Ga<sub>5</sub>N<sub>2</sub>Sb<sub>3</sub> in C2 by MACE-MPA-0 (machine-learned potential) => Debye temperature (elastic) 229.6 K
Rb2Mg2Br3I3 in P-6m2 by BLYP+D3 => Debye temperature (elastic) 155.5 K
Li2CoTiO4 in C2/m by DFT (PBE) => Debye temperature (elastic) 605.6 K
TiCu<sub>2</sub>Al in P4mm by DFT (PBE) => Debye temperature (elastic) 364.5 K